DFT results

1. Ca5Se4S (Immm): r2SCAN+rVV10 shifted to the HSE06 gap refractive index at long wavelengths 2.23, electronic permittivity 4.96, refractive index at 589 nm 2.33, birefringence at long wavelengths 0.001, birefringence at 589 nm 0.002, Abbe number 16